[DFT (PBEsol)] LiSbTe2(11-20) surface (No. 164), 4.3-Å-thick slab: ionization potential (IP) = 4.6 eV